{"formula": "tungsten disilicide", "case": "(110) surface slab, about 9 Å thick, with Mo for the outermost W", "xc": "PBE", "E_vac − E_F [eV]": 4.24}
{"formula": "Sr3ZrSn2O9", "sg": "Cmmm", "xc": "PW91", "hole effective mass m_h* harmonically averaged over directions [mₑ]": 1.176}
{"formula": "Hf₂ZrGeO₈", "sg": "P2/m", "case": "neutral Li at an interstitial site, 24-atom cell", "xc": "PBEsol", "calculated widest DOS gap near the Fermi level E_F [eV]": 2.396, "calculated HOMO-LUMO energy gap ΔE_HL [eV]": 0.000}
{"formula": "Lu₂FeNi₃B₄C₂", "sg": "C222", "xc": "PBE", "remark": "doubtful: it includes the strain energy of another functional's geometry", "mixing energy relative to LuNi₂B₂C and LuFe₂B₂C in the I4/mmm structure [meV/atom]": -13.10}
{"formula": "SnSiO₄", "sg": "Pmn2₁", "case": "(100) slab, 5.9 Å film", "xc": "HSE06@PBE", "calculated band-gap energy [eV]": 3.11}
{"formula": "Ca2SnO4", "sg": "Pbam", "experiment": "band gap 5.05 eV", "xc": "LDA", "calculated band-gap energy [eV]": 2.79}
{"formula": "InGaSeTe", "sg": "R3m", "case": "Te-site Bi, 1 in 7", "xc": "r2SCAN+D3(BJ)", "cell length a [angstrom]": 4.080, "unit-cell parameter c [angstrom]": 24.81, "mean dopant–neighbour distance over the 3 closest atoms [angstrom]": 2.688, "volume change per atom [%]": -0.530}
{"formula": "LaSc₂S₃", "sg": "Immm", "xc": "SCAN", "remark": "doubtful: it includes the strain energy of another functional's geometry", "mixing energy relative to LaS and ScS in the Fm-3m structure [meV/atom]": 83.38}
{"formula": "CoAg", "sg": "R-3m", "case": "(10-10) slab, 6.2 Å film", "xc": "BLYP", "magnetic moment per atom [μ_B/atom]": 0.86}
{"formula": "AlB₆N₇", "sg": "R3", "case": "N-site C (site 2 of 3), 1 in 28", "xc": "vdW-DF-cx", "total magnetization of the cell [Bohr magnetons]": 1, "maximum spin magnetic moment on a single atom [Bohr magnetons]": 0.494}
{"formula": "Al₂SeS", "sg": "P6₃mc", "xc": "PET-OMAD-S+D3(BJ) (machine-learned potential)", "remark": "without LO-TO splitting", "highest optical phonon frequency at Γ [cm⁻¹]": 480}
{"formula": "Ga₂AlPAs₂", "sg": "I-4m2", "xc": "PBEsol", "K_0 [GPa]": 75}